Calculations on an O vacancy near the interface of amorphous SiO2 on monolayer MoS2 (7.3 Å into the amorphous SiO2 from interface 2, at a site bonded to 2 Si) with HSE06+D3(BJ) (remark: one site in one model; shallow levels aren't counted) yield a lowest-energy charge state when the Fermi level lies at the monolayer MoS2 valence-band edge of 2 e and a ground-state defect charge q with εF at the monolayer MoS2 conduction-band minimum of 0.00 e.